A Zn atom (bonded to 3 O; to 4 O without the defect; 1.63 Å from the defect) at an O vacancy (charge 0; the missing O was bonded to 2 In and 1 Zn; nearest metals Zn at 1.6 Å, In at 1.7 Å, In at 1.8 Å, In at 3.3 Å and Zn at 3.6 Å) in non-crystalline In-Zn oxide of metal composition In:Zn = 1:2 was studied in LAK on r²SCAN geometries (remark: such values missed their lab check; a learned potential made the glass), where its quadrupole coupling C_Q of ⁶⁷Zn equals -9.9 MHz.